According to PBEsol, the (001) face of IrPt₂B₂ [No. 12] (10.8-Å-thick slab) has an average DOS within approximately ±0.2 eV of the Fermi level of 0.368 states/eV per atom.

According to PBEsol, CaCu₂Si [No. 194] has an average DOS within approximately ±0.2 eV of the Fermi level of 0.381 states/eV per atom, a polycrystalline shear modulus in the Voigt-Reuss-Hill approximation of 43.09 GPa, an E_VRH of 108.2 GPa, a second-order elastic constant C11 of 199.9 GPa, a second-order elastic constant C12 of 63.16 GPa and a second-order elastic constant C13 of 19.99 GPa.

At the PBEsol level, the (11-20) surface of Hf3ZrC2Sn2 [P3m1] (5.0 Å film) (remark: doubtful) shows an average DOS within approximately ±0.2 eV of the Fermi level of 0.689 states/eV per atom.

At the HSE06 level, HfPd₂Ag [No. 123] shows an average DOS within approximately ±0.2 eV of the Fermi level of 0.253 states/eV per atom and an average band velocity magnitude at E_F of 8.381 10⁵ m/s.

According to PBEsol, the (010) face of BaPtAuBi₂ [No. 11] (9.8-Å-thick slab) has an average DOS within approximately ±0.2 eV of the Fermi level of 0.444 states/eV per atom.

At the r2SCAN+SOC level, the (10-10) face of La₂PdAl₆ [No. 164] (15.7-Å-thick slab) shows an average DOS within approximately ±0.2 eV of the Fermi level of 0.537 states/eV per atom.

At the r2SCAN+rVV10 level, the (100) face of HfNiGe₂ [No. 31] (7.8-Å-thick slab) shows an average DOS within approximately ±0.2 eV of the Fermi level of 0.524 states/eV per atom.

At the HSE06 level, the (100) face of Pt₄ZnAl₃ [No. 139] (10.0-Å-thick slab) (remark: doubtful) shows an average DOS within approximately ±0.2 eV of the Fermi level of 0.282 states/eV per atom.

At the HSE06 level, a (110) film of NbMo (about 9 Å thick, with W for the outermost Nb) (remark: doubtful) shows an average DOS within approximately ±0.2 eV of the Fermi level of 0.494 states/eV per atom.

At the LDA level, the (11-20) face of Mo₂Ru₃Ni [No. 187] (8.2-Å-thick slab) shows an average DOS within approximately ±0.2 eV of the Fermi level of 1.179 states/eV per atom.

According to v2-sregTM, the (10-10) face of CaC₆ [No. 166] (3.7-Å-thick slab) has an average DOS within approximately ±0.2 eV of the Fermi level of 0.119 states/eV per atom.

At the HSE12s level, CoNiZnGe [No. 216] shows an average DOS within approximately ±0.2 eV of the Fermi level of 0.212 states/eV per atom, a spin polarization around the Fermi energy of -4.90 % and a highest spin magnetic moment among all atomic sites of 1.847 μ_B.

According to HSE03, the (001) surface of CaPdIn2 [Cmcm] (7.7 Å film) (remark: doubtful) has an average DOS within approximately ±0.2 eV of the Fermi level of 0.537 states/eV per atom.

According to HSE06, a (100)-oriented film of Co₂PtNi₃Al₆ (~12 Å thick ({102} of the parent tetragonal lattice), outermost Co replaced by Ir) has an average DOS within approximately ±0.2 eV of the Fermi level of 0.272 states/eV per atom, a spin polarization around the Fermi energy of 4.69 % and a highest spin magnetic moment among all atomic sites of 1.366 μ_B.

At the PBEsol level, the (10-10) face of Sc₃PtZn₃Si₂ [No. 189] (22.5-Å-thick slab) shows an average DOS within approximately ±0.2 eV of the Fermi level of 0.411 states/eV per atom.

According to optB88-vdW, the (110) surface of CaLaYAg [P4mm] (10.2 Å film) has an average DOS within approximately ±0.2 eV of the Fermi level of 1.171 states/eV per atom.

According to r2SCAN, the (11-20) surface of CaAu2Al [R-3m] (6.7 Å film) (remark: doubtful) has an average DOS within approximately ±0.2 eV of the Fermi level of 0.386 states/eV per atom.

According to r2SCAN, SrAu₂In [No. 194] has an average DOS within approximately ±0.2 eV of the Fermi level of 0.439 states/eV per atom.

At the HSEsol level, the (11-20) face of MgZnGa [No. 187] (8.7-Å-thick slab) (remark: doubtful) shows an average DOS within approximately ±0.2 eV of the Fermi level of 0.391 states/eV per atom.

According to r2SCAN, the (100) surface of Ni7Ge2Si [I4/mmm] (5.4 Å film) has an average DOS within approximately ±0.2 eV of the Fermi level of 0.604 states/eV per atom.

At the r2SCAN+SOC level, the (10-10) face of Ta₂AgAl₃ [No. 194] (4.5-Å-thick slab) shows an average DOS within approximately ±0.2 eV of the Fermi level of 0.853 states/eV per atom.

According to PBEsol, ordered CoGa₀.₈Al₀.₂ [No. 123] has an average DOS within approximately ±0.2 eV of the Fermi level of 0.618 states/eV per atom, a polycrystalline shear modulus in the Voigt-Reuss-Hill approximation of 85.27 GPa, an E_VRH of 224.0 GPa, a second-order elastic constant C11 of 259.7 GPa, a second-order elastic constant C12 of 172.5 GPa and a second-order elastic constant C13 of 167.8 GPa.

At the vdW-DF3-opt1 level, Ti₃Rh [No. 63] shows an average DOS within approximately ±0.2 eV of the Fermi level of 1.007 states/eV per atom.

According to r2SCAN, the (110) face of Hf₅CN₄ [No. 12] (9.1-Å-thick slab) has an average DOS within approximately ±0.2 eV of the Fermi level of 0.315 states/eV per atom.